{"compound": "Cs4CuAuAs2", "space_group": "#12", "method": "DFT (PBEsol)", "formation energy per atom [eV/atom]": -0.40}
{"compound": "In4AsP3S8Se8", "space_group": "#5", "method": "hybrid DFT (HSE06)", "remark": "doubtful: it includes the strain energy of another functional's geometry", "formation energy per atom [eV/atom]": -0.36}
{"compound": "Y2Ni2Sn", "space_group": "#71", "method": "MACE-MPA-0 (machine-learned potential)", "formation energy per atom [eV/atom]": -0.60}
{"compound": "BaZnCu2P2", "space_group": "P-3m1", "method": "DFT (PBEsol)", "formation energy per atom [eV/atom]": -0.46}
{"compound": "InAlTe2", "space_group": "I4/mcm", "method": "SevenNet-l3i5 (machine-learned potential)", "formation energy per atom [eV/atom]": -0.39}
{"compound": "V3C", "space_group": "#62", "method": "mBEEF", "remark": "doubtful: it includes the strain energy of another functional's geometry", "formation energy per atom [eV/atom]": -0.36}
{"compound": "WPd2Se6", "space_group": "#12", "method": "PET-OMAD-S (machine-learned potential)", "remark": "doubtful: it includes the strain energy of another functional's geometry", "formation energy per atom [eV/atom]": -0.24}
{"compound": "Zr4Se2TeS5", "space_group": "#8", "method": "r2SCAN+rVV10", "formation energy per atom [eV/atom]": -1.69}
{"compound": "U2CoPtPb", "space_group": "#26", "method": "PET-OMat-S (machine-learned potential)", "formation energy per atom [eV/atom]": -0.25}
{"compound": "Fe4Si3Ge3", "space_group": "#21", "method": "DFT-LDA", "remark": "doubtful: it includes the strain energy of another functional's geometry", "formation energy per atom [eV/atom]": -0.42}
{"compound": "Al4ZrGeS10", "space_group": "#38", "method": "DFT (r2SCAN)", "formation energy per atom [eV/atom]": -1.01}
{"compound": "IrCo5", "space_group": "P-62m", "method": "RPA@PBEsol", "remark": "doubtful: it includes the strain energy of another functional's geometry", "formation energy per atom [eV/atom]": -0.05}
{"compound": "LiO2", "space_group": "Pnnm", "method": "RPA@r2SCAN", "formation energy per atom [eV/atom]": -0.94}
{"compound": "Ta6FeBi2", "space_group": "P-62m", "method": "hybrid DFT (HSE06)", "formation energy per atom [eV/atom]": 0.35}
{"compound": "ScTi3Bi2P2", "space_group": "#187", "system": "P3m1 order with 28% unlike pairs", "method": "hybrid DFT (HSE06)", "remark": "doubtful: it includes the strain energy of another functional's geometry", "formation energy per atom [eV/atom]": -0.93}
{"compound": "Ta2NiSi2", "space_group": "#127", "method": "DFT (PBEsol)", "formation energy per atom [eV/atom]": -0.50}
{"compound": "NbAuMg", "space_group": "#194", "method": "MS1", "formation energy per atom [eV/atom]": -0.19}
{"compound": "BaAg2InSe4", "space_group": "#121", "method": "DFT-LDA", "formation energy per atom [eV/atom]": -0.71}
{"compound": "CaNi2AlSi", "space_group": "#119", "method": "BEEF-vdW", "formation energy per atom [eV/atom]": -0.45}
{"compound": "Zr8Rh", "space_group": "#139", "method": "BEEF-vdW", "formation energy per atom [eV/atom]": -0.12}
{"compound": "Ir3RuTe8", "space_group": "#148", "method": "DFT (r2SCAN)", "formation energy per atom [eV/atom]": -0.30}
{"compound": "SnGeSe4", "space_group": "#112", "method": "DFT (PBEsol)", "formation energy per atom [eV/atom]": -0.24}
{"compound": "Y2Pt6Al", "space_group": "C2/m", "method": "PET-OMat-S (machine-learned potential)", "formation energy per atom [eV/atom]": -1.09}
{"compound": "Cd3Hg2Se5", "space_group": "R3m", "method": "DFT (r2SCAN)", "formation energy per atom [eV/atom]": -0.55}
{"compound": "Sr3Fe2SnS9", "space_group": "#164", "method": "hybrid DFT (HSE06)", "remark": "doubtful: it includes the strain energy of another functional's geometry", "formation energy per atom [eV/atom]": -0.81}
{"compound": "NaLi2Rh3S6", "space_group": "#148", "method": "hybrid DFT (HSE06)", "formation energy per atom [eV/atom]": -1.00}
{"compound": "Tl2MnSiS4", "space_group": "#121", "method": "MS-B86bl", "remark": "doubtful: it includes the strain energy of another functional's geometry", "formation energy per atom [eV/atom]": -0.58}
{"compound": "BaMgAg", "space_group": "P4/nmm", "method": "hybrid DFT (HSE06)", "remark": "doubtful: it includes the strain energy of another functional's geometry", "formation energy per atom [eV/atom]": -0.19}
{"compound": "SnGeBi4Se8", "system": "freestanding sheet", "method": "vdW-DF3-opt2", "remark": "doubtful: it includes the strain energy of another functional's geometry", "formation energy per atom [eV/atom]": -0.31}
{"compound": "ReTe2", "space_group": "P-6m2", "method": "DFT (PBEsol)", "remark": "doubtful: it includes the strain energy of another functional's geometry", "formation energy per atom [eV/atom]": 0.20}
{"compound": "ZrPd2O6", "space_group": "P-31m", "method": "MS2", "formation energy per atom [eV/atom]": -1.59}
{"compound": "NbOBr2I", "space_group": "#5", "method": "DFT-LDA", "remark": "doubtful: it includes the strain energy of another functional's geometry", "formation energy per atom [eV/atom]": -1.77}